{"formula": "HfSi8TiWZr", "sg": "P2, No. 3", "xc": "SCAN", "remark": "doubtful: it includes the strain energy of another functional's geometry", "energy relative to the composition-weighted average of Hf2TiWSi8 and Zr2TiWSi8 in their C222 forms [meV atom⁻¹]": 0.312}